{"formula": "C₅H₁₆CrN₂O₄", "sg": "P1̄", "xc": "r2SCAN with spin–orbit coupling", "valence-band spin splitting [meV]": 0.00, "valence-band spin-splitting constant [eV Å]": 0.00, "spin-orbit-induced spin splitting in the conduction band [meV]": 0.00, "linear spin-splitting coefficient of the conduction band [eV Å]": 0.00}
{"formula": "NaTl2PaTe4", "sg": "P2/m", "xc": "r2SCAN with spin–orbit coupling", "valence-band spin splitting [meV]": 0.00, "valence-band spin-splitting constant [eV Å]": 0.00, "spin-orbit-induced spin splitting in the conduction band [meV]": 0.00, "linear spin-splitting coefficient of the conduction band [eV Å]": 0.00}
{"formula": "metaarsenous acid", "sg": "Pna2₁", "xc": "r2SCAN with spin–orbit coupling", "valence-band spin splitting [meV]": 0.00, "spin-orbit-induced spin splitting in the conduction band [meV]": 55}
{"formula": "C15H11NO2S", "sg": "P-1", "xc": "r2SCAN with spin–orbit coupling", "valence-band spin splitting [meV]": 0.00, "valence-band spin-splitting constant [eV Å]": 0.00, "spin-orbit-induced spin splitting in the conduction band [meV]": 0.00, "linear spin-splitting coefficient of the conduction band [eV Å]": 0.00}
{"formula": "B2 C2 Ra1", "sg": "I4/mcm", "xc": "r2SCAN with spin–orbit coupling", "valence-band spin splitting [meV]": 0.00, "valence-band spin-splitting constant [eV Å]": 0.00, "spin-orbit-induced spin splitting in the conduction band [meV]": 0.00, "linear spin-splitting coefficient of the conduction band [eV Å]": 0.00}
{"formula": "I3 Ir1 Te6", "sg": "R3̄c", "xc": "r2SCAN with spin–orbit coupling", "valence-band spin splitting [meV]": 0.00, "valence-band spin-splitting constant [eV Å]": 0.00, "spin-orbit-induced spin splitting in the conduction band [meV]": 0.00, "linear spin-splitting coefficient of the conduction band [eV Å]": 0.00}
{"formula": "lithium superoxide", "sg": "Pbca", "xc": "r2SCAN with spin–orbit coupling", "valence-band spin splitting [meV]": 0.00, "valence-band spin-splitting constant [eV Å]": 0.00, "spin-orbit-induced spin splitting in the conduction band [meV]": 0.00, "linear spin-splitting coefficient of the conduction band [eV Å]": 0.00}
{"formula": "orthorhombic arsenic pentoxide", "xc": "r2SCAN with spin–orbit coupling", "valence-band spin splitting [meV]": 0.00, "spin-orbit-induced spin splitting in the conduction band [meV]": 0.00}